DFT results

Crystal; Space group; Case; Method; Remark; Result
Sr2CN2F2; P-3m1; -; LDA; -; "calculated largest E_g near the Fermi energy 3.617 eV; calculated HOMO-LUMO gap 3.617 eV"
MgSc2In; Pmmm; (110) surface, 7.7 Å film; SG4; doubtful: it includes the strain energy of another functional's geometry; specific surface energy 1.22 J m-2
Ca2In4O7N; P1; middle pair; PBEsol; -; "calculated largest E_g near the Fermi energy 0.660 eV; calculated HOMO-LUMO gap 0.000 eV"
Ba2LaSbO6; C2/m; O-site N (N_O) (4-fold site), 1 in 24; AM05; -; "total spin moment per cell 1 μ_B; maximum site-projected spin moment 0.799 μ_B"
W3FeS4; P-1; -; r2SCAN; -; maximum site-projected spin moment 3.335 μ_B
LiLa2FeO6; R-3; Li-site P (P_Li), 1 in 4; HSE06; "not the ground state; doubtful"; calculated largest E_g near the Fermi energy 2.471 eV
ZrSnSiGeO8; I-4m2; -; PBEsol; -; K_0 196 GPa
(311) L12 MnNi3 surface; Pm-3m; 6.3 Å film; HISS; doubtful: it includes the strain energy of another functional's geometry; specific surface energy 1.70 J m-2
Ca2Cu4Zn3Al; P-4m2; -; r2SCAN; -; "a-axis length 4.083 angstrom; unit cell dimension c 10.41 angstrom"
TaNb2Rh3; P4/mmm; neutral O in an interstitial position (O_i), 24-atom cell; SCAN+rVV10; -; electronic density of states near the Fermi level (within about 0.4 eV) 0.689 states/eV per atom
ScTiIr; -; (001) film, about 8 Å thick (on the ordered crystal's own axes), with La for the outermost Sc; HSEsol; -; "electronic density of states near the Fermi level (within about 0.2 eV) 0.520 states/eV per atom; degree of spin polarisation around E_F -5.10 %; maximum site-projected spin moment 0.636 μ_B"
Ta2NbIr; P42/mmc; Ir-site Ag (Ag_Ir), 1 in 8; PBEsol; -; electronic density of states near the Fermi level (within about 0.4 eV) 0.713 states/eV per atom
Au3Sn2Sb; -; (110) film, about 13 Å thick (on the ordered crystal's own axes), with In for the outermost Sn; MS-B86bl; -; electronic density of states near the Fermi level (within about 0.2 eV) 0.360 states/eV per atom
ZnAs4; P21/c; -; MACE-MPA-0 (machine-learned potential); -; average volume per atom 22.4 Å^3/atom
Co3Cu4; R-3m; -; optB88-vdW; -; "electronic density of states near the Fermi level (within about 0.4 eV) 0.923 states/eV per atom; degree of spin polarisation around E_F -59.79 %; maximum site-projected spin moment 1.526 μ_B"
Sn5GeSi4; Cm; neutral Ge-on-Si antisite (next to 4 Sn), 30-atom cell; r2SCAN50; -; "calculated largest E_g near the Fermi energy 2.440 eV; calculated HOMO-LUMO gap 2.440 eV"
ordered MgSn0.75Ge0.25N2; P1; -; r2SCAN; -; "harmonic average of the effective mass of holes over crystal directions 0.534 m_0; mixing energy relative to MgGeN2 and MgSnN2 in the Pna21 structure 9.821 meV atom⁻¹"
Y6C3Se2; C2/m; neutral B in an interstitial position (B_i), 33-atom cell, from the pure elements; PBEsol; -; defect formation enthalpy ΔH_f 0.91 eV
In2CrAlO6; R3; -; OFR2; -; CBM effective mass 0.33 m_0
Sc7As2Te2; Imm2; -; TM; doubtful: the average over energy may be far from the value at the Fermi level itself, and can even change the other way; electronic density of states near the Fermi level (within about 0.4 eV) 0.975 states/eV per atom
Hf4VC5; R-3m; neutral missing Hf atom (Va_Hf) (site 1 of 2), 30-atom cell; MS-PBEl; -; electronic density of states near the Fermi level (within about 0.4 eV) 0.391 states/eV per atom
Pd3Ni3Ag2Sn4; P2/m; neutral missing Ag atom (v_Ag) (site 2 of 2), 24-atom cell; r2SCAN; -; electronic density of states near the Fermi level (within about 0.4 eV) 0.398 states/eV per atom
Nb2W4Mo3; P-3m1; (10-10) surface, 7.8 Å film; PBEsol; -; electronic density of states near the Fermi level (within about 0.2 eV) 0.851 states/eV per atom
(100) Cs2CuAuBr6 surface; I4/mmm; 11.3 Å film; HSE06; -; calculated minimum direct band gap 1.533 eV